Computed values

Calculations on the elementary step cyclo[CCCH2CH2CCHCH2CH2]* + O* -> cyclo[CCCH2CH2CCCH2CH2]* + OH* on the Ir(211) surface with optB88-vdW//rev-vdW-DF2 (remark: the same calculation in rev-vdW-DF2 missed its lab check; a much lower path may exist) yield an activation barrier from reactants adsorbed at infinite separation of 2.19 eV. Calculations on the elementary step cyclo[C(CH)CHCHCHCHCH]* + O* -> cyclo[C(C)CHCHCHCHCH]* + OH* on the Mo(110) surface with rev-vdW-DF2 (remark: this method missed its lab check) yield an activation barrier from reactants adsorbed at infinite separation of 1.31 eV. Calculations on the elementary step cyclo[CCHCH(O)CHCH]* + O* -> cyclo[CCCH(O)CHCH]* + OH* on the Ru(10-11) surface with RPBE//rev-vdW-DF2 (remark: the barrier may be too low, as DFT didn't follow the whole path) yield an activation barrier from reactants adsorbed at infinite separation of 1.77 eV. Calculations on the reaction CCHCHCHCHC* + O* → CCHCHCCHC* + OH* on the Rh(111) surface with optB88-vdW//rev-vdW-DF2 (remark: the same calculation in rev-vdW-DF2 missed its lab check) yield an activation barrier from reactants adsorbed at infinite separation of 1.37 eV. With rev-vdW-DF2, we obtain for hydrogenation of the surface acac ligand to Hacac* by N2H4*, leaving NH2NH*, on Cu(111) (Hacac: acetylacetone (enol), acac: acetylacetonate) (remark: this method missed its lab check; a lower minimum lies just before the saddle) an activation barrier from reactants adsorbed at infinite separation of 0.35 eV. With rev-vdW-DF2, we obtain for the reaction TaBr* + H* → Ta* + HBr* on Al-terminated Al3Ta(110) (remark: this method missed its lab check; a lower minimum lies just before the saddle; the top lies below the separated reactants or products) an activation barrier from reactants adsorbed at infinite separation of 2.02 eV. Calculations on the reaction TiCpCl2* + Al(CH3)2Cl2* → Ti(CH3)CpCl2* + Al(CH3)Cl2* on Al-terminated Al3Ti(110) with optB88-vdW//rev-vdW-DF2 (remark: the same calculation in rev-vdW-DF2 missed its lab check; only an estimate, as no saddle converged; further bonds break past the saddle) yield an activation barrier from reactants adsorbed at infinite separation of 1.86 eV. With r2SCAN+rVV10//rev-vdW-DF2, we obtain for the surface reaction Co(TMEDA)Cl2(ads) + AlH(CH3)2(ads) → Co(TMEDA)Cl(ads) + AlH(CH3)2Cl(ads) on CoAl(110) with Al/Co termination (tmeda: tetramethylethylenediamine) (remark: the same calculation in rev-vdW-DF2 missed its lab check; the energy of spin polarization is rev-vdW-DF2's; may be too high, as its change with spin is borrowed; only an estimate, as no saddle converged; the slab's lower magnetic state isn't used; further bonds break past the saddle) an activation barrier from reactants adsorbed at infinite separation of 0.13 eV. Calculations on the surface step H2* + F* → HF* + H* over Al-terminated RuAl(100) with RPBE//rev-vdW-DF2 (remark: the top lies below the separated reactants or products) yield an activation barrier from reactants adsorbed at infinite separation of 1.51 eV. Calculations on the reaction NH3* + O* → NH2* + OH* on Al/Sc-terminated Al3Sc(111) with optB88-vdW//rev-vdW-DF2 (remark: the same calculation in rev-vdW-DF2 missed its lab check) yield an activation barrier from reactants adsorbed at infinite separation of 1.26 eV. Calculations on the reaction TaNBr* + H* → TaN* + HBr* on N-terminated ε-TaN(10-11) with rev-vdW-DF2 (remark: this method missed its lab check; probably too high; only an estimate, as no saddle converged) yield an activation barrier from reactants adsorbed at infinite separation of 3.37 eV. Calculations on the reaction CH3CH* + O* → CH3C* + OH* on Ni(111) with rev-vdW-DF2 (remark: this method missed its lab check) yield an activation barrier from reactants adsorbed at infinite separation of 1.10 eV. With RPBE//rev-vdW-DF2, we obtain for the elementary step Al(C2H5)3* + RhF6* → Al(C2H5)3F* + RhF5* on Al/Rh-terminated RhAl(110) (remark: a lower minimum lies just before the saddle; the saddle is mainly another motion than the bond's breaking; further bonds break past the saddle; the top lies below the separated reactants or products) an activation barrier from reactants adsorbed at infinite separation of -0.58 eV. With optB88-vdW//rev-vdW-DF2, we obtain for the reaction H2O* + Cl* → HCl* + OH* on Mo/Si-terminated tetragonal MoSi2(110) (remark: the same calculation in rev-vdW-DF2 missed its lab check) an activation barrier from reactants adsorbed at infinite separation of 0.92 eV. With optB88-vdW//rev-vdW-DF2, we obtain for the reaction CH3CH(CH3)NC(CH3)O* + O* → CH3CH(CH2)NC(CH3)O* + OH* on Co(0001) (remark: the same calculation in rev-vdW-DF2 missed its lab check) an activation barrier from reactants adsorbed at infinite separation of 1.56 eV. With optB88-vdW//rev-vdW-DF2, we obtain for Al(CH3CH(CH2)CH3)3 + IrCl(CO)3 → Al(CH3CH(CH2)CH3)3Cl + Ir(CO)3 (all species adsorbed, IrAl(110), Al/Ir termination) (remark: the same calculation in rev-vdW-DF2 missed its lab check; only an estimate, as no saddle converged) an activation barrier from reactants adsorbed at infinite separation of 0.17 eV. Calculations on the reaction TiCpCl3* + AlCl3* → TiCpCl2* + AlCl4* on Al-terminated γ-TiAl(110) with optB88-vdW//rev-vdW-DF2 (remark: the same calculation in rev-vdW-DF2 missed its lab check; DFT didn't follow the whole path; further bonds break past the saddle) yield an activation barrier from reactants adsorbed at infinite separation of 0.27 eV. Calculations on the reaction AlH3F* + WOF3* → WHOF3* + AlH2F* on W(110) with r2SCAN+rVV10//rev-vdW-DF2 (remark: the same calculation in rev-vdW-DF2 missed its lab check; the saddle is only one stage's, and another may be higher; DFT didn't follow the whole path) yield an activation barrier from reactants adsorbed at infinite separation of 1.35 eV.